First-principles data

LC-ωPBE-D3(BJ)/SMD//B3LYP-D4 predicts that the reaction HF + SiF$_2$(SiH$_3$)$_2$ → SiF$_3$(SiH$_3$) + SiH$_4$ in aqueous solution (1 M undissociated species in pure water, implicit solvent only) (remark: checked against only a few measurements; the continuum hydrates HF too weakly) has a Gibbs free energy of reaction at 25 °C of -142.3 kJ mol⁻¹. r2SCAN-D4/SMD//B3LYP-D4 predicts that the reaction NH$_2$OH + Si(OH)(OSiH$_3$)$_3$ → Si(OH)(ONH$_2$)(OSiH$_3$)$_2$ + SiH$_3$(OH) in aqueous solution (1 M undissociated species in pure water, implicit solvent only) (remark: checked against only a few measurements) has a Gibbs free energy of reaction at 25 °C of 15.3 kJ mol⁻¹. PBE0-D3(BJ)/SMD//B3LYP-D4 predicts that SiF$_3$(OSiH$_3$) + H$_2$SO$_4$ → SiF$_3$(OS(O)$_2$(OH)) + SiH$_3$(OH) in water (1 M undissociated species in pure water, implicit solvent only) (remark: checked against only a few measurements) has a Gibbs free energy of reaction at 25 °C of 51.5 kJ mol⁻¹. ωB97M-V/SMD//B3LYP-D4 predicts that the reaction H$_2$O$_2$ + Si(OH)(GeH$_3$)$_3$ → H$_2$O + Si(OH)(GeH$_3$)$_2$(OGeH$_3$) in aqueous solution (1 M undissociated species in pure water, implicit solvent only) (remark: checked against only a few measurements) has a Gibbs free energy of reaction at 25 °C of -446.1 kJ mol⁻¹ and a change in electronic energy on reaction of -460.7 kJ mol⁻¹. ωB97M-V/C-PCM//B3LYP-D4 predicts that the aqueous reaction Si(CH3)3(NHSiH3) + HF → SiF(CH3)3 + SiH3(NH2) (undissociated molecules at 1 mol/L in pure water, no explicit solvent) (remark: checked against only a few measurements) has a Gibbs free energy of reaction at 25 °C of -85.0 kJ mol⁻¹. LC-ωPBE-D3(BJ)/SMD//B3LYP-D4 gives the process HCl + Ta(O)(OH)$_2$(NHTa(O)(OH)$_2$) → Ta(O)(OH)$_2$(NH$_2$) + Ta(O)Cl(OH)$_2$ in the aqueous phase (1 M undissociated species in pure water, implicit solvent only) (remark: checked against only a few measurements) a Gibbs free energy of reaction at 25 °C of -59.4 kJ mol⁻¹. ωB97M-V/SMD//B3LYP-D4 predicts that the reaction HCl + GeH(OH)(GeH$_3$)$_2$ → H$_2$O + GeHCl(GeH$_3$)$_2$ in aqueous solution (1 M undissociated species in pure water, implicit solvent only) (remark: checked against only a few measurements) has a Gibbs free energy of reaction at 25 °C of -57.4 kJ mol⁻¹ and a change in electronic energy on reaction of -72.5 kJ mol⁻¹. DLPNO-CCSD(T)/CBS//B3LYP-D4 plus ωB97M-V/SMD solvation predicts that the aqueous reaction H3PO4 + SiH(OH)2(OSiH3) → P(O)(OH)2(OSiH(OH)2) + SiH3(OH) (undissociated molecules at 1 mol/L in pure water, no explicit solvent) (remark: checked against only a few measurements) has a Gibbs free energy of reaction at 25 °C of 12.0 kJ mol⁻¹.